r2SCAN predicts that the O atom at the [1-210]-axis symmetric tilt grain boundary on the (10-11) plane of hcp Ti (solute coverage of one atom per 0.78 nm²) (remark: not checked against measurements; the host has moments that may be an artifact) has a free-surface segregation energy from an interstitial site in bulk Ti (negative if bound) (solute at its most stable site on either fracture surface) of -0.15 eV.